First-principles data

Zn₄SSe₂Te (P3m1), (0001) biaxial strain, ε = +0.8% / r2SCAN meta-GGA / volume: 23.6 Å³ per atom